{"compound": "W(110) (bare) against a-Si₃N₄ terminated by NH₂ at 4.3 per nm² and NH at 4.3 per nm²", "system": "initial uptake of tetrakis(tert-butoxo)hafnium after the inhibitor trimethoxy(propyl)silane (100 Pa; a layer with a one-molecule gap in each cell wherever it stays), partial pressure of the precursor: 10 Pa", "method": "transition-state theory on r2SCAN+rVV10 (no better than guessing on published processes)", "remark": "this method missed its lab check on sticking probabilities; first steps on ideal surfaces, not a film's selectivity; one patch of a glass that a learned potential made; the slab has a lower form; this approach missed its lab check on selectivity", "log10[uptake rate on W(110) / uptake rate on Si₃N₄] at 150 °C": -2.3}